Calculated properties

compound & case & functional & remark & result \\
\hline
hydroxylated bixbyite In2O3(111) with 3.4 bridging OH/nm² & reaction OH* + MeSO3H → O3SMe* + H2O (surface group's replacement), 1.78 nm² cell & rev-vdW-DF2//r2SCAN+rVV10 & not checked against measurements; a barrierless path may exist; a higher saddle may lie on the way; a lower path may exist; the product isn't quite the equation's; the saddle covers only a later part of the step & forward barrier from the beginning of the reaction path 0.11 eV; transition-state energy relative to the separated reactants -1.83 eV; reverse activation energy from the adsorbed products 0.25 eV; overall energy barrier including desorption (largest rise from any state to a later one) 0.90 eV \\
Si0.5Ge0.5(100), with OH on each dimer's Si and H on its Ge, on alternate sides of the row & etch step (*Ge)(*GeH)(*Si)Si(OH) + HF(g) + H2O(g) → (*Ge)(*GeH)SiF(OH) + *SiH + H2O(g) (HF breaking the Si-Si back bond, with H2O as the proton's relay), at the Si that starts bonded to O at 1.66, Si at 2.36, Ge at 2.40 and Ge at 2.47 Å, whose 2.36 Å bond breaks, 1.22 nm² cell & RPBE//r2SCAN+rVV10 & r2SCAN+rVV10 missed its lab check on barriers; one random arrangement of the alloy; other bonds change too & activation barrier relative to the adsorbed reactants 1.81 eV; transition-state energy relative to the separated reactants 1.20 eV; reverse activation energy relative to the adsorbed products 1.68 eV \\
NH2/NH-terminated β-Si3N4(0001) (6.0 NH2/nm², 6.0 NH/nm²) & etch step (*N)2(*NH)SiCl + HF(g) → (*N)2(*NH)SiF + HCl(g) (HF replacing Cl), 1.50 nm² cell & HSE06-D3(BJ)//r2SCAN+rVV10 with a ωB97M-V cluster correction & r2SCAN+rVV10 missed its lab check on barriers & activation barrier relative to the adsorbed reactants 1.57 eV; transition-state energy relative to the separated reactants 1.12 eV; reverse activation energy relative to the adsorbed products 1.99 eV \\
amorphous Al2O3 with 7.2 OH per 100 Å² of surface & reaction O-H* + Ru(EtCp)2 → O-Ru(EtCp)* + EtCpH (Ru(EtCp)2 = bis(ethylcyclopentadienyl)ruthenium), 1.11 nm² cell & ωB97M-V//r2SCAN+rVV10 & r2SCAN+rVV10 missed its lab check on barriers; includes a surface proton's move; one patch of a glass that a learned potential made; the slab has a lower form & activation energy from the adsorbed state 2.27 eV \\
clean (111) facet of Cu & reaction Hacac → acac* + H* (by O-H scission; Hacac = acetylacetone (enol)), 0.88 nm² cell & RPBE//r2SCAN+rVV10 & r2SCAN+rVV10 missed its lab check on barriers & activation energy from the adsorbed state 1.19 eV; transition-state energy relative to the separated reactants 1.79 eV \\
amorphous SiO2 with 1.4 free OH per nm² & etch step (*O)2SiF2 + HCl(g) → (*O)SiClF2 + *OH (HCl breaking the Si-O back bond; once the site has reacted with 1 HF), at the Si that starts bonded to F at 1.58, F at 1.58, O at 1.59 and O at 1.60 Å, whose 1.60 Å bond breaks, 1.45 nm² cell & rev-vdW-DF2//r2SCAN+rVV10 & r2SCAN+rVV10 missed its lab check on barriers; one patch of a glass that a learned potential made; one site of one small amorphous model; the surface is metastable, as it has a lower form & activation barrier relative to the adsorbed reactants 1.11 eV; transition-state energy relative to the separated reactants 0.81 eV; reverse barrier 0.61 eV; overall reaction barrier, taken as the greatest climb from any state to one after it 1.11 eV \\
otherwise H-passivated Si(110) surface & reaction Cl* + H* → HCl(g) (recombinative desorption) at two bonded surface atoms (Si-Cl and Si-H), 1.25 nm² cell & HSE06-D3(BJ)//r2SCAN+rVV10 & r2SCAN+rVV10 missed its lab check on barriers & activation barrier 2.74 eV; reverse activation energy from the adsorbed products 0.02 eV; overall energy barrier including desorption (largest rise from any state to a later one) 3.06 eV \\
amorphous InGaZnO4 with 6.9×10¹⁴ OH/cm² & reaction O-H* + O-Zr(C5H5)(NMe2)2* → (O)2Zr(C5H5)(NMe2)* + HNMe2 (later ligand exchange; following O-H* + ZrCp(NMe2)3 → O-Zr(C5H5)(NMe2)2* + HNMe2; the grafted Zr is bonded to two O of the surface), 1.16 nm² cell & HSE06-D3(BJ)//r2SCAN+rVV10 & r2SCAN+rVV10 missed its lab check on barriers; a higher saddle may lie on the way; may be largely strain; one patch of a glass that a learned potential made & activation barrier 0.82 eV; reverse activation energy from the adsorbed products 0.58 eV; overall energy barrier including desorption (largest rise from any state to a later one) 1.56 eV \\
unpassivated Mo(110) surface & reaction AlMe2(OiPr) → AlMe(OiPr)* + Me* (dissociative adsorption), 1.12 nm² cell & rev-vdW-DF2//r2SCAN+rVV10 & r2SCAN+rVV10 missed its lab check on barriers; a higher saddle may lie on the way; the saddle covers only a later part of the step & forward barrier from the beginning of the reaction path 0.07 eV; transition-state energy relative to the separated reactants -2.61 eV; reverse barrier 0.27 eV \\
pristine (100) surface of TiN & reaction C6H6N* + H2O → aniline + OH* at a full inhibitor layer of aniline (bound by aniline → C6H6N* + ½ H2; 4.5 per nm²), 1.78 nm² cell & r2SCAN+rVV10 & this method missed its lab check on layers' densities and losses & activation energy from the adsorbed state 0.16 eV; transition-state energy relative to the separated reactants -1.15 eV; E(adsorbed products) − E(separated reactants) -1.43 eV; ΔE, separated reactants → separated products 0.30 eV; annealed-surface reaction energy, separated reactants to separated products 0.02 eV; E_des of the gaseous product 1.73 eV \\
a-WO3 with 4.1 OH/nm² (W native oxide model) & reaction O-H* + butanal → O-(butanal·H)*, 1.46 nm² cell & ωB97M-V//r2SCAN+rVV10 & r2SCAN+rVV10 missed its lab check on barriers; one patch of a glass that a learned potential made & activation energy from the adsorbed state 0.70 eV; transition-state energy relative to the separated reactants -0.36 eV \\
pristine tetragonal SrTiO3(001) with TiO2 termination & etch step CF4(g) → CF2 (on 1 O) + 2 F (each on 1 Ti) (CF4 breaking its C-F bond), 1.21 nm² cell & ωB97M-V//r2SCAN+rVV10 & not checked against measurements & activation barrier relative to the adsorbed state 2.26 eV; transition-state energy relative to the separated reactants 1.93 eV; reverse barrier 4.12 eV; overall activation barrier (maximum energy increase from any state to a subsequent one) 2.26 eV \\
bare GaAs(001)-c(4×4) (β structure) & reaction H2S(g) → SH* + H* (dissociative adsorption) at the two atoms of one dimer (bare As and bare As), the dimer is the middle one of its block, 1.28 nm² cell & rev-vdW-DF2//r2SCAN+rVV10 & r2SCAN+rVV10 missed its lab check on barriers & activation barrier relative to the adsorbed state 1.23 eV; transition-state energy relative to the separated reactants 1.05 eV; reverse barrier 0.25 eV; effective energy barrier (largest climb from any state to any later state on the path) 1.23 eV \\
Pt(111) with 0.9 F/nm² on the terrace & etch step *PtF + *F → PtF2(g) (the Pt is an adatom, and takes F from the terrace), 1.07 nm² cell & r2SCAN+rVV10 & not checked against measurements; its electronic state is in doubt & activation barrier 0.28 eV \\
non-crystalline HfSiO4 & reaction Si-O + H2O → Si-OH + H-O of one molecule with one Si-O bond, at one 1.61 Å bond picked as typical, with the attacked Si bonded to 4 O, and the leaving O to 1 Si and 2 Hf at angles of 96° and 159° to the bond & rev-vdW-DF2 on r2SCAN+rVV10 geometries & barely checked against measurements; a learned potential made the glass; other bonds change too; probably about 0.2 eV too low, to judge by coupled cluster on molecules; the search is unsure in glasses with a metal; includes the molecule's move from another atom, where it may react more easily; the attacked bond doesn't fully break & activation energy relative to the molecule's lowest-energy state next to the bond 0.98 eV \\
unpassivated Ru(0001) surface & reaction N2H4 → NH2* + NH2* (dissociative adsorption), 1.01 nm² cell & r2SCAN+rVV10 & this method missed its lab check on barriers & activation barrier relative to the adsorbed state 0.40 eV; transition-state energy relative to the separated reactants -1.49 eV; reverse barrier 2.11 eV \\
amorphous Ta2O5 with 4.7 OH per 100 Å² of surface & reaction O-H* + MoF6 → O-MoF5* + HF, 1.27 nm² cell & rev-vdW-DF2//r2SCAN+rVV10 & r2SCAN+rVV10 missed its lab check on barriers; a lower path may exist; a proton moves first, over the path's highest saddle; includes a surface proton's move; one patch of a glass that a learned potential made; other bonds change too; the slab has a lower form & activation energy from the adsorbed state 0.05 eV \\